PBEsol (partly with r²SCAN force constants) + T-matrix and Boltzmann transport predicts that Cu on Ga's site in wurtzite GaN (P63mc) (charge -1, 1 unpaired electron, no free-carrier scattering, 1e20 defects/cm³) (remark: the same calculation in r2SCAN missed its lab check on dopants that give free carriers; leaves out scattering by the defect's spin or reorientation; sensitive to a small gap between the defect's levels) has a mean phonon-defect scattering rate from the mass change alone (1 THz) of 0.00038 ns⁻¹, a mean phonon-defect scattering rate from the mass change alone (1.5 THz) of 0.0020 ns⁻¹, a mean phonon-defect scattering rate from the mass change alone (2 THz) of 0.0067 ns⁻¹, a mean phonon-defect scattering rate from the mass change alone (3 THz) of 0.042 ns⁻¹, a mean phonon-defect scattering rate from the mass change alone (4 THz) of 0.25 ns⁻¹ and a mean phonon-defect scattering rate from the mass change alone (6 THz) of 1.2 ns⁻¹.
HSE06 (partly with r²SCAN force constants) + T-matrix and Boltzmann transport predicts that Fe_Al in α-Al2O3 (R-3c) (neutral charge state, spin moment 5 μ_B, defect density 1×10²⁰ cm⁻³) (remark: the same calculation in r2SCAN missed its lab check; leaves out scattering by the defect's spin or reorientation) has a mean phonon-defect scattering rate from the mass change alone (2 THz) of 0.093 ns⁻¹, a mean phonon-defect scattering rate from the mass change alone (3 THz) of 0.58 ns⁻¹, a mean phonon-defect scattering rate from the mass change alone (4 THz) of 2.5 ns⁻¹, a mean phonon-defect scattering rate from the mass change alone (6 THz) of 43 ns⁻¹, a mean phonon-defect scattering rate from the mass change alone (8 THz) of 71 ns⁻¹ and a mean phonon-defect scattering rate from the mass change alone (12 THz) of 32 ns⁻¹.
PBEsol (partly with r²SCAN force constants) + T-matrix and Boltzmann transport gives Fe_In in GaInZnO4 (R3m) (ordered configuration, +2 charge state, 3 unpaired spins, carrier scattering excluded, defect density 1e20 cm⁻³) (remark: the same calculation in r2SCAN missed its lab check on dopants that give free carriers; leaves out scattering by the defect's spin or reorientation; the change in the bonds probably reaches beyond the atoms calculated; the real, disordered material conducts heat much less well) a mean phonon-defect scattering rate from the mass change alone (0.5 THz) of 0.0043 ns⁻¹, a mean phonon-defect scattering rate from the mass change alone (1 THz) of 0.065 ns⁻¹, a mean phonon-defect scattering rate from the mass change alone (1.5 THz) of 0.35 ns⁻¹, a mean phonon-defect scattering rate from the mass change alone (2 THz) of 0.81 ns⁻¹, a mean phonon-defect scattering rate from the mass change alone (3 THz) of 11 ns⁻¹ and a mean phonon-defect scattering rate from the mass change alone (4 THz) of 17 ns⁻¹.
HSE06 (partly with r²SCAN force constants) + T-matrix and Boltzmann transport predicts that substitutional vanadium on the C site in 4H-SiC (4H structure, k-site C replaced by V at 1x10^20 cm^-3, charge-neutral, spin state 2S = 3, relaxed to an off-site interstitial-plus-vacancy-type configuration) (remark: the same calculation in r2SCAN missed its lab check; leaves out scattering by the defect's spin or reorientation; from a small supercell, whose images affect the defect strongly) has a mean phonon-defect scattering rate from the mass change alone (2 THz) of 0.15 ns⁻¹, a mean phonon-defect scattering rate from the mass change alone (3 THz) of 0.87 ns⁻¹, a mean phonon-defect scattering rate from the mass change alone (4 THz) of 3.5 ns⁻¹, a mean phonon-defect scattering rate from the mass change alone (6 THz) of 41 ns⁻¹, a mean phonon-defect scattering rate from the mass change alone (8 THz) of 110 ns⁻¹ and a mean phonon-defect scattering rate from the mass change alone (12 THz) of 44 ns⁻¹.
HSE06 (partly with r²SCAN force constants) + T-matrix and Boltzmann transport predicts that Fe on Ga's site in beta-Ga2O3 (C2/m) (octahedral Ga site, neutral, 5 unpaired electrons, 1e20 defects/cm³) (remark: the same calculation in r2SCAN missed its lab check; leaves out scattering by the defect's spin or reorientation; the change in the bonds probably reaches beyond the atoms calculated) has a mean phonon-defect scattering rate from the mass change alone (1.5 THz) of 0.016 ns⁻¹, a mean phonon-defect scattering rate from the mass change alone (2 THz) of 0.062 ns⁻¹, a mean phonon-defect scattering rate from the mass change alone (3 THz) of 0.32 ns⁻¹, a mean phonon-defect scattering rate from the mass change alone (4 THz) of 2.8 ns⁻¹ and a mean phonon-defect scattering rate from the mass change alone (6 THz) of 5.0 ns⁻¹.
r²SCAN + T-matrix and Boltzmann transport gives Sc_C in cubic diamond (C) (1E20 defects/cc, defect charge -1, free-carrier scattering off) (remark: this method missed its lab check on dopants that give free carriers) a mean phonon-defect scattering rate from the mass change alone (4 THz) of 0.38 ns⁻¹, a mean phonon-defect scattering rate from the mass change alone (6 THz) of 2.6 ns⁻¹, a mean phonon-defect scattering rate from the mass change alone (8 THz) of 13 ns⁻¹, a mean phonon-defect scattering rate from the mass change alone (12 THz) of 260 ns⁻¹, a mean phonon-defect scattering rate from the mass change alone (16 THz) of 110 ns⁻¹ and a mean phonon-defect scattering rate from the mass change alone (24 THz) of 72 ns⁻¹.
PBEsol (partly with r²SCAN force constants) + T-matrix and Boltzmann transport predicts that Al_Ga in GaSb (neutral charge state, defect density 1×10²⁰ cm⁻³) (remark: the same calculation in r2SCAN missed its lab check; the host's gap nearly or wholly closes in this functional) has a mean phonon-defect scattering rate from the mass change alone (0.5 THz) of 0.0084 ns⁻¹, a mean phonon-defect scattering rate from the mass change alone (1 THz) of 0.20 ns⁻¹, a mean phonon-defect scattering rate from the mass change alone (1.5 THz) of 3.3 ns⁻¹, a mean phonon-defect scattering rate from the mass change alone (2 THz) of 8.3 ns⁻¹ and a mean phonon-defect scattering rate from the mass change alone (3 THz) of 1.3 ns⁻¹.
HSE06 (partly with r²SCAN force constants) + T-matrix and Boltzmann transport gives Cr_B in zinc-blende BN (1 × 10^20 defects per cm^3, each with charge +1 and 2 unpaired electrons, no phonon scattering by free carriers) (remark: the same calculation in r2SCAN missed its lab check on dopants that give free carriers; leaves out scattering by the defect's spin or reorientation; from a small supercell, whose images affect the defect strongly) a mean phonon-defect scattering rate from the mass change alone (3 THz) of 0.27 ns⁻¹, a mean phonon-defect scattering rate from the mass change alone (4 THz) of 0.99 ns⁻¹, a mean phonon-defect scattering rate from the mass change alone (6 THz) of 8.4 ns⁻¹, a mean phonon-defect scattering rate from the mass change alone (8 THz) of 68 ns⁻¹, a mean phonon-defect scattering rate from the mass change alone (12 THz) of 190 ns⁻¹ and a mean phonon-defect scattering rate from the mass change alone (16 THz) of 73 ns⁻¹.